We ran HSE on interstitial Na in monoclinic HfO2 [P21/c] (in the lowest form on its migration path) (remark: a rival form or path lies close; not checked against measurements) and found that its lowest principal value of the elastic dipole (positive if it expands the crystal) (charge +1, Fermi level at the valence band top) is 3.1 eV, its middle principal value of the elastic dipole (positive if it expands the crystal) (charge +1, Fermi level at the valence band top) is 11.1 eV and its highest principal value of the elastic dipole (positive if it expands the crystal) (charge +1, Fermi level at the valence band top) is 14.5 eV.

When an Ar(i) center in monoclinic zirconium oxide (at the lowest point of the migration energy curve) is calculated with HSE (remark: not checked against measurements), the lowest principal value of the elastic dipole (positive if it expands the crystal) (charge 0) is 11.4 eV, the middle principal value of the elastic dipole (positive if it expands the crystal) (charge 0) is 15.5 eV and the highest principal value of the elastic dipole (positive if it expands the crystal) (charge 0) is 16.3 eV.

We ran HSE on a Mn(Ga) center in β-gallia [C2/m] (charge-state-specific ground-state geometry) (remark: the supercell may bias an open shell's anisotropy; not checked against measurements) and found that its lowest principal value of the elastic dipole (positive if it expands the crystal) (charge 0) is -0.6 eV, its middle principal value of the elastic dipole (positive if it expands the crystal) (charge 0) is 0.3 eV and its highest principal value of the elastic dipole (positive if it expands the crystal) (charge 0) is 5.2 eV.

When Bi on Si's site in α-quartz SiO2 [P3221] (in its lowest form at each charge) is calculated with DD-r2SCAN (remark: not checked against measurements), the lowest principal value of the elastic dipole (positive if it expands the crystal) (charge +1, Fermi level at the valence band top) is -2.3 eV, the middle principal value of the elastic dipole (positive if it expands the crystal) (charge +1, Fermi level at the valence band top) is 1.8 eV and the highest principal value of the elastic dipole (positive if it expands the crystal) (charge +1, Fermi level at the valence band top) is 3.8 eV.

We ran DD-r2SCAN on a W(Al) center in alpha-aluminium oxide [R-3c] (charge-state-specific ground-state geometry) (remark: the supercell may bias an open shell's anisotropy; not checked against measurements) and found that its lowest principal value of the elastic dipole (positive if it expands the crystal) (charge +2, Fermi level at the valence band top) is 8.1 eV, its middle principal value of the elastic dipole (positive if it expands the crystal) (charge +2, Fermi level at the valence band top) is 12.1 eV and its highest principal value of the elastic dipole (positive if it expands the crystal) (charge +2, Fermi level at the valence band top) is 26.4 eV.

When F(O)–v(Ge) in hexagonal germanium oxide (charge-state-specific ground-state geometry) is calculated with DD-r2SCAN (remark: not checked against measurements), the lowest principal value of the elastic dipole (positive if it expands the crystal) (charge -1, Fermi level at the valence band top) is -12.0 eV, the middle principal value of the elastic dipole (positive if it expands the crystal) (charge -1, Fermi level at the valence band top) is -1.5 eV and the highest principal value of the elastic dipole (positive if it expands the crystal) (charge -1, Fermi level at the valence band top) is 4.5 eV.

When W on Co's site next to a vacancy of Co in fluorite-type CoSi2 [Fm-3m] (in the lowest form on its migration path) is calculated with RPBE (remark: not checked against measurements), the lowest principal value of the elastic dipole (positive if it expands the crystal) is 3.4 eV, the middle principal value of the elastic dipole (positive if it expands the crystal) is 7.2 eV and the highest principal value of the elastic dipole (positive if it expands the crystal) is 7.9 eV.

We ran HSE on Sn on Ga's site next to Zn on Ga's site in InGaZnO4 [P2/m] (with its cations ordered, in its lowest form at each charge) (remark: the supercell may bias an open shell's anisotropy; not checked against measurements) and found that its lowest principal value of the elastic dipole (positive if it expands the crystal) (charge +1, Fermi level at the valence band top) is 11.9 eV, its middle principal value of the elastic dipole (positive if it expands the crystal) (charge +1, Fermi level at the valence band top) is 13.0 eV and its highest principal value of the elastic dipole (positive if it expands the crystal) (charge +1, Fermi level at the valence band top) is 16.6 eV.